DFT results

Ti4SnSb2 (I-42d) by r2SCAN => principal component of the electric field gradient at the titanium site 1.69 ×10²¹ V/m², titanium electric field gradient (EFG) asymmetry parameter 0.49, Ti quadrupolar coupling magnitude 10.1 MHz, position of the highest-frequency peak in the titanium NQR spectrum 2.11 MHz, principal component of the electric field gradient at the tin site 0.29 ×10²¹ V/m², tin electric field gradient (EFG) asymmetry parameter 0.00
CsPaV2O8 (P-3m1) by r2SCAN => principal component of the electric field gradient at the cesium site -1.13 ×10²¹ V/m², cesium electric field gradient (EFG) asymmetry parameter 0.00, Cs quadrupolar coupling magnitude 0.094 MHz, position of the highest-frequency peak in the cesium NQR spectrum 0.020 MHz, principal component of the electric field gradient at the protactinium site -17.6 ×10²¹ V/m², protactinium electric field gradient (EFG) asymmetry parameter 0.00
Sr2CuZn6Al (R-3m) by r2SCAN => principal component of the electric field gradient at the strontium site -4.27 ×10²¹ V/m², strontium electric field gradient (EFG) asymmetry parameter 0.00, Sr quadrupolar coupling magnitude 31.5 MHz, position of the highest-frequency peak in the strontium NQR spectrum 5.25 MHz, principal component of the electric field gradient at the copper site 2.38 ×10²¹ V/m², copper electric field gradient (EFG) asymmetry parameter 0.00
La4SnP2 (I-42d) by r2SCAN+rVV10 => principal component of the electric field gradient at the phosphorus site 3.33 ×10²¹ V/m², phosphorus electric field gradient (EFG) asymmetry parameter 0.14